DFT results

AlNi [P4/mmm] by EAM (force field) (remark: doubtful: the cell and its end members may not have kept one structure) => alloy formation energy referenced to the Fm-3m phases of aluminum and nickel -605.9 meV/atom